{"compound": "ordered In0.5Al0.5P", "space_group": "P-4m2, no. 115", "system": "+2% uniaxial strain along [001]", "method": "GFN1-xTB (tight binding)", "energy relative to the unstrained cell [meV/atom]": 1.530, "uniaxial stress, positive in tension [GPa]": 1.055}
{"compound": "MgZrCo2", "space_group": "Fm-3m", "system": "+4.5% biaxial strain in the (110) plane, other dimensions held", "method": "EAM (force field)", "energy relative to the unstrained cell [meV/atom]": 54.85, "mean in-plane stress, positive in tension [GPa]": 10.81}
{"compound": "Tl3SeO4F", "space_group": "I4/mcm", "system": "+1.2% uniaxial strain along [001]", "method": "CHGNet 0.3.0 (machine-learned potential)", "energy relative to the unstrained cell [meV/atom]": 0.139, "uniaxial stress, positive in tension [GPa]": 0.189}
{"compound": "TiWMn", "space_group": "I4mm", "system": "-1% biaxial strain in the (110) plane", "method": "SevenNet-0 (machine-learned potential)", "remark": "doubtful: it relaxed to a cell whose proportions differ from the given one's by over 8%", "energy relative to the unstrained cell [meV/atom]": 2.214, "mean in-plane stress, positive in tension [GPa]": -2.476}
{"compound": "ScAlCl6", "system": "ultrathin sheet, +0.75% biaxial strain in its plane", "method": "PET-OMat-S (machine-learned potential)", "energy relative to the unstrained cell [meV/atom]": 0.589, "mean in-plane stress, positive in tension [N/m]": 0.294}
{"compound": "NiIn5", "space_group": "I4/mcm, no. 140", "system": "+1.5% biaxial strain in the (001) plane, other dimensions held", "method": "PET-OMat-S (machine-learned potential)", "energy relative to the unstrained cell [meV/atom]": 2.898, "mean in-plane stress, positive in tension [GPa]": 1.279}
{"compound": "In3Al2N2As3", "space_group": "R3m, no. 160", "system": "+2.4% biaxial strain in the (0001) plane, other dimensions held", "method": "SevenNet-0 (machine-learned potential)", "energy relative to the unstrained cell [meV/atom]": 11.30, "mean in-plane stress, positive in tension [GPa]": 3.388}
{"compound": "TaV2Si6", "space_group": "C222, no. 21", "system": "-1.5% biaxial strain in the (001) plane", "method": "PET-MAD-S 1.6 (machine-learned potential)", "energy relative to the unstrained cell [meV/atom]": 7.923, "mean in-plane stress, positive in tension [GPa]": -6.673}
{"compound": "L12 Fe3Ga", "space_group": "Pm-3m, no. 221", "system": "+2% uniaxial strain along [110]", "method": "MACE-MPA-0 (machine-learned potential)", "energy relative to the unstrained cell [meV/atom]": 1.354, "uniaxial stress, positive in tension [GPa]": 1.568}
{"compound": "Co9ZnGa2", "space_group": "P4/mmm, no. 123", "system": "-4.5% biaxial strain in the (001) plane", "method": "CHGNet 0.3.0 (machine-learned potential)", "energy relative to the unstrained cell [meV/atom]": 23.20, "mean in-plane stress, positive in tension [GPa]": -8.937}
{"compound": "Sb4Te3", "space_group": "R-3m, no. 166", "system": "+5.4% shear strain between [11-20] and [0001]", "method": "SG4", "energy relative to the unstrained cell [meV/atom]": 13.69, "shear stress [GPa]": 2.606}
{"compound": "Mg3Y4Ga", "space_group": "P4/mmm, no. 123", "system": "+4.5% biaxial strain in the (001) plane, other dimensions held", "method": "PET-OMat-S (machine-learned potential)", "energy relative to the unstrained cell [meV/atom]": 30.48, "mean in-plane stress, positive in tension [GPa]": 3.865}
{"compound": "YGaSnSi", "space_group": "P4/mmm, no. 123", "system": "+2% biaxial strain in the (110) plane", "method": "MACE-MPA-0 (machine-learned potential)", "energy relative to the unstrained cell [meV/atom]": 5.539, "mean in-plane stress, positive in tension [GPa]": 2.049}
{"compound": "indium monoselenide (InSe)", "space_group": "C2/m, no. 12", "system": "-2% uniaxial strain along [100]", "method": "r²SCAN+D3(BJ)", "remark": "doubtful: it relaxed to a cell whose proportions differ from the given one's by over 8%", "energy relative to the unstrained cell [meV/atom]": 2.430, "uniaxial stress, positive in tension [GPa]": -1.418}
{"compound": "BiSbO2Se", "space_group": "Cmmm, no. 65", "system": "-1.5% biaxial strain in the (001) plane", "method": "DFT-PBEsol", "energy relative to the unstrained cell [meV/atom]": 4.859, "mean in-plane stress, positive in tension [GPa]": -2.970}
{"compound": "Cu2HfSSe2", "space_group": "C2/m", "system": "-1.2% uniaxial strain along [010]", "method": "DFT-r2SCAN", "energy relative to the unstrained cell [meV/atom]": 0.981, "uniaxial stress, positive in tension [GPa]": -1.216}